Within DFT-PBEsol, rutile TiO2 with 1 Be for Ti and 1 O vacancy in 8 formula units (lowest arrangement found, stress-free, space group P1, the ideal rutile cell's axes a ≤ b) (remark: not checked against measurements; the cell is polar, so this may be a frozen ferroelectric's response; undoped rutile TiO2 comes out much too soft; includes local shifts around the defects) is found to have an ionic polarisation (point-charge model, formal valences) of 23.1 μC cm⁻².
Within r²SCAN+rVV10, a single adatom of Ru on W(110) with one quarter of its top-layer sites taken by Ti (remark: this method missed its lab check on metal adatoms; the added element's arrangement is assumed) is found to have an adsorption energy referenced to the isolated gas-phase atom (negative if bound) of -6.785 eV.
the reaction CH3CHCH* → CH3CCH* + H* on Al/Ir-terminated IrAl(110) was studied in rev-vdW-DF2, where its TS C···H distance (bond cleavage) equals 1.38 Å, its ν‡ (magnitude of the imaginary frequency, fixed slab) equals 492 1/cm, its q_Bader(ads) at the TS equals -0.57 e and its ZPE correction to the forward barrier equals -0.13 eV.
O_{i} in indium gallium zinc oxide (P2/m) (no cation disorder, net spin moment per supercell 1 μB in charge state -1 and 0 μB in charge state -2) was studied in DFT (r2SCAN) (remark: one charge is never the lowest (negative U); this method missed its lab check), where its E(−2/−1) - E_VBM equals 1.41 eV and its E_CBM - E(−2/−1) equals 0.38 eV.
Within optB88-vdW//rev-vdW-DF2, the reaction cyclo[CH(O)CH2CHCHCHCHCH2CH]* + O* → cyclo[C(O)CH2CHCHCHCHCH2CH]* + OH* on Cu(111) (remark: not checked against measurements) is found to have a ΔEr (each adsorbed species calculated separately) of -0.87 eV.
Within r²SCAN+rVV10, an atom of oxygen adsorbed on the GaN(10-10) slab with a single OH bound to each uppermost Ga and a single H bound to each uppermost N (areal density of adsorbates: 1.01 nm⁻²) (remark: a bond of the surface opens) is found to have an adsorption-induced deformation energy of the surface of 2.14 eV, an interaction energy between the distorted adsorbate and distorted surface of -4.39 eV, a non-local dispersion part of the adsorption energy of -0.10 eV, an adsorption-induced change in zero-point energy of 0.09 eV and a highest harmonic vibrational frequency of the adsorbate of 1043 1/cm.
A C atom (in C6H7; bonded to 3 C, and to Ti of the surface) of reacted Pt(MeCp)Me3 (split into C3H9Pt (on Si and Ti) and C6H7 (on Ti)) on clean C54-TiSi2(001) (adsorbed at an areal density of 0.64/nm²) was studied in r²SCAN+rVV10 (remark: the thin slab distorts; the surface is metastable, as it has a lower form; other products may be lower), where its shortest C–C bond length equals 1.42 Å, its upper end of the C–C bond-length range equals 1.49 Å, its adsorbate–surface C–Ti bond length equals 2.51 Å and its z coordinate relative to the highest non-hydrogen atom of the slab without adsorbate equals 2.7 Å.
gaseous Rh(cod)Cp (cod: 1,5-cyclooctadiene) was studied in PBE0-D3(BJ), where its shortest Rh–C(ligand) distance from the central Rh equals 2.096 Å, its longest Rh-C bond length from the central atom to a ligand equals 2.282 Å, its intrinsic atomic orbital charge of the central Rh atom equals 0.72 e and its q(Rh) from Bader analysis, central atom equals 0.48 e.
Hf0.5Zr0.5O2 in the polar orthorhombic Pca2_1 structure with Ca replacing 3.12% of the cations and O vacancies on 1.56% (compensating) and 1.56% (uncompensated) of the O sites (stress-free boundary conditions, one quasirandom Zr16Hf15CaO62 simulation cell, whole-cell polarization switching that swaps polar and spacer layers) was studied in HSE06 on r²SCAN+rVV10 geometries (remark: not checked against measurements), where its ferroelectric switching barrier equals 50.1 meV per formula unit.
Within r²SCAN on r²SCAN+rVV10 geometries, the reaction Si-O + H2O → Si-OH + H-O of one molecule with one Si-O bond in HfSiO4 glass (for one 1.59 Å Si–O bond chosen for a low-energy transition state, attacked Si bonded to 4 O, leaving O bonded to 1 Si and 1 Hf with a bond angle of 117°) (remark: not checked against measurements; a learned potential made the glass; other bonds change too; the search is unsure in glasses with a metal) is found to have a pre-reactive complex energy relative to the separated reactants (free molecule and empty glass) of -1.55 eV.
Within ωB97M-V/SMD//B3LYP-D4, the first transition state in the aqueous cleavage of the Hf-O bond of Hf(OH)3-OHf(OH)3 (a cluster model of HfO2) by two HF (3 further explicit waters, etchant at 1 mol/L, its parts already together, a path on which the metal first binds the new group; at this point: Hf-F forms and H transfer) is found to have a WBI(Hf–O_leaving) of 0.50, an IAO atomic charge at the Hf centre of 1.80 e, an IAO charge on the leaving O of -0.81 e and a Wiberg index of the developing Hf···F bond of 0.05.
Within rev-vdW-DF2//r²SCAN+rVV10, NEt3 adsorbed on bare monoclinic WO3(001) (non-dissociative adsorption, θ = 0.92 nm⁻²) is found to have an adsorbate binding energy Eb (more negative = stronger binding) of -0.56 eV.
the gas-phase dissociation Si(OMe)3⁺ → Si(OMe)2 + OCH3⁺ (rearranged) was studied in ωB97M-V//ωB97X-D3(BJ) (remark: not checked against measurements), where its dissociation energy at 0 K equals 3.82 eV.
Within rev-vdW-DF2 on r²SCAN+rVV10 geometries, one H2O molecule in Si36F8O68 model of FSG (SiOF) containing 7 atom % F (diffusion bottleneck of a single cell, in an Si7O7 ring, centered 2.08 Å from the closest atom of the guest-free glass, closest contact d(H–O) = 2.17 Å) (remark: not checked against measurements; the glass is a bond-switching model; one of the path's saddles is unconfirmed, so the barrier may be too low) is found to have an activation energy for permeation, from the gas phase to the top of the easiest path through the glass of 0.09 eV and a migration barrier from the lowest-energy site to the highest saddle point on the most favorable path through the glass of 0.63 eV.
Within rev-vdW-DF2 with HSE06 band edges, Y on In's site in zinc-blende InP (F-43m) (with the pure elements as reservoirs) (remark: not checked against measurements) is found to have a formation energy for EF in the middle of the band gap of -1.25 eV and a ground-state defect charge for EF − EV = Eg/2 of 0.00 e.
the transition state for formation of Cu(SiH3) and HI from CuI and SiH4 by homogeneous vapor-phase silylation (reaction path with 2S+1 = 1) was studied in ωB97X-D3(BJ), where its r(H–I) for the bond being formed equals 2.12 Å and its Mayer bond index for the forming H-I bond equals 0.30.
The reaction Ru(chd)(CO)3 → Ru(chd)(CO)2* + CO* (Ru(chd)(CO)3 = tricarbonyl(1,3-cyclohexadiene)ruthenium) at a full inhibitor layer of (dimethylamino)trimethylsilane (bound by SiMe3(NMe2) → SiC5H14N* + ½ H2; 1.9 per nm²), less one molecule per cell, on bare Ru(0001) surface (1.57 nm² slab cell, gas phase at 10 Pa) was studied in transition-state theory on r²SCAN+rVV10 (remark: not checked against measurements; the inhibitors move aside, over an unknown barrier; with estimated vibrations), where its log₁₀ of the Arrhenius prefactor for the surface reaction starting from the adsorbed state, in s⁻¹, at 250 °C equals 13.1 and its base-10 logarithm of the unimolecular rate constant from the adsorbed state in s⁻¹ at 250 °C equals 11.9.
3C-SiC (F-43m) at a substitutional As doping level of 4.5×10²⁰/cm³ (0.926% of C sites) (periodic neutral impurities, r2SCAN lattice of the undoped host, spin-orbit coupling neglected) was studied in DFT (r2SCAN) (remark: not checked against measurements), where its height of the Fermi level above the conduction band bottom equals 0.281 eV.
An In atom (neighbours O at 2.06, 2.12, 2.13, 2.19 and 2.24 Å; nearest metal In at 3.23 Å; 2.27 Å from the defect) at an O vacancy (charge +2; the missing O was bonded to 3 In and 1 Zn; nearest metals Zn at 2.3 Å, In at 2.3 Å, In at 2.4 Å, In at 2.7 Å and Zn at 3.1 Å) in amorphous oxide with a metal composition of In:Ga:Zn = 10:1:1 was studied in r²SCAN ΔSCF (remark: not checked against measurements; a learned potential made the glass; without the cell's charged background, about 0.2 eV higher per unit of positive charge), where its ΔEB(In 3d) with respect to the pristine-film In average equals 0.48 eV.
a vacuum-separated Hf0.5Zr0.5O2 (101) slab containing 5 cation planes and constructed from the tetragonal structure (space group P42/nmc) (indexed with a = 3.6 Å, b = 3.6 Å, c = 5.2 Å, Hf and Zr on alternating planes, each surface with 2 × (2 F in place of one O) per 45 Å²) was studied in LDA on r²SCAN+rVV10 geometries (remark: not checked against measurements), where its surface energy (mean of both faces, relative to the crystal and free HF and H2O at 0 K) equals -0.12 J/m², its formation energy relative to bulk monoclinic P21/c and gas-phase HF and H2O at 0 K equals 50.2 meV per cation, its energy of the parent bulk crystal relative to the bulk monoclinic (P21/c) phase equals 84.7 meV per cation, its ΔE_rxn per O exchanged for 2 F (clean-slab reference, HF consumed, H2O formed, negative if favored) equals -2.204 eV and its abs. face-to-face vacuum-level offset equals 0.05 eV.
Within ωB97M-V//ωB97X-D3(BJ), the H-loss channel forming ZrHF⁻ in DEA to gaseous ZrH2F (remark: not checked against measurements) is found to have a 0 K thermochemical limit for the reaction of 2.35 eV.
Within HSE06-D3(BJ)//r²SCAN+rVV10 with a CCSD(T) cluster correction, the reaction SiH2Cl* + H* → SiH2* + HCl(g) (elimination from an adsorbed fragment; the group's Cl leaves with the other site's H) at two bonded surface atoms (Ge-SiH2Cl and Ge-H) on otherwise H-passivated Si(110) surface (surface cell area 1.25 nm²) (remark: not checked against measurements; no saddle was found; the path's product lies well above the lowest) is found to have an activation energy Ea of 3.08 eV.
Within r²SCAN+rVV10, a surface Al atom (bonded to 3 N, and to P of the adsorbate; level with the adsorbate-free surface's top heavy atom) beside intact adsorbed PH3 on bare, unpassivated (10-10) AlN (adsorbed at an areal density of 1.08/nm²) is found to have a minimum Al–N bond length of 1.79 Å, a maximum bond distance r_max(Al–N) of 1.88 Å and a distance from surface Al to the bonded P atom of the adsorbate of 2.51 Å.
A Ga atom (bonded to 3 I) of gaseous gallium triiodide (GaI3) (free molecule) was studied in r²SCAN on r²SCAN+rVV10 geometries, where its net Bader charge of the gallium atom in the ground state equals 0.99 e and its Bader charge on core-ionised Ga, counting the hole's positive charge equals 1.00 e.
Within DFT (r2SCAN), oxygen vacancy near the a-Al2O3/a-In3GaZn2O8 interface (z = 2.2 Å into amorphous Al2O3, with z = 0 at interface 1) (remark: one site in one model; one charge is only metastable; the same calculation in HSE06 missed its lab check) is found to have a thermodynamic transition level ε(+1/0) relative to the valence band maximum of amorphous In3GaZn2O8 of 1.78 eV.
the gas-phase dissociation InH(OiPr)⁻ → InH + OiPr⁻ was studied in ωB97M-V//ωB97X-D3(BJ) (remark: not checked against measurements), where its dissociation energy at 0 K equals 2.03 eV.
Janus 2H MoSSe monolayer (no substrate) with substitutional W_Mo was studied in r²SCAN+rVV10 (remark: not checked against measurements), where its charge-neutral formation energy with respect to bcc tungsten and bcc molybdenum equals 0.31 eV.
Within ωB97M-V/SMD//B3LYP-D4, Ge-H bond oxidation by H2O2 in water (SiGe cluster model Ge(SiH3)2(OH)-H) (3 extra explicit waters, c(etchant) = 1 mol/L, oxidation in one step) (remark: this method missed its lab check) is found to have a ΔEel(separated reactants → reactant complex) of -34.1 kJ/mol and an electronic energy of the product complex relative to the isolated reactants of -423.2 kJ/mol.
An O atom (bonded to 3 In and 1 Zn; 3.23 Å from the defect) at an O vacancy holding one H (charge -1; as H on metal; the missing O was bonded to 1 In and 2 Ga; nearest metals Ga at 1.8 Å, In at 2.1 Å, Ga at 2.7 Å, In at 3.2 Å and Zn at 3.3 Å) in amorphous oxide with a metal composition of In:Ga:Zn = 2:1:1 was studied in HSE06 on r²SCAN geometries (remark: such values missed their lab check; a learned potential made the glass; it may ionize in a larger cell; metals trap two of the electrons, and in HSE06 such forms are almost never as stable as charge +1; includes a lasting rearrangement of the glass), where its ¹⁷O QCC (C_Q) equals 2.48 MHz.
a γ-TiAl(110) slab with one Mo-for-Al substitution in the top atomic layer of its Al-terminated surface ((hkl) based on the 4-atom cell) was studied in RPBE on rescaled rev-vdW-DF2 geometries (remark: the same calculation in rev-vdW-DF2 missed its lab check on pure metals), where its Mo_Al defect formation energy with chemical potentials from solid Mo and solid Al equals 1.35 eV and its segregation energy ΔE_seg referenced to a like site 5.5 Å beneath the surface (negative values favour this site) equals 0.68 eV.
Within transition-state theory on r²SCAN+rVV10 (no better than guessing on published processes), the initial uptake of MoCl5 after the inhibitor benzaldehyde (100 Pa; a layer with a one-molecule gap in each cell wherever it stays) on bare Mo(110) versus amorphous SiO2 with 4.1 OH per nm² (precursor at 10 Pa) (remark: this method missed its lab check on sticking probabilities; first steps on ideal surfaces, not a film's selectivity; one patch of a glass that a learned potential made; the slab has a lower form; this approach missed its lab check on selectivity; uptake on Mo(110) may be too high; uptake on SiO2 may be too low) is found to have a base-10 logarithm of the uptake rate on Mo(110) relative to SiO2 at 250 °C of 1.0, a base-10 logarithm of the uptake rate on Mo(110) relative to SiO2 at 400 °C of 1.8 and a base-10 logarithm of the uptake rate on Mo(110) relative to SiO2 at 550 °C of 2.2.
Within HISS, a near-interface oxygen vacancy in the a-Al2O3/ZnO(11-20) stack (0.5 Å into the amorphous Al2O3 from interface 1, total charge +2, reaction: H in the O vacancy + H on a nearby anion → the vacancy + H2) (remark: one path at one site in one model; not checked against measurements) is found to have a forward barrier height of 0.88 eV.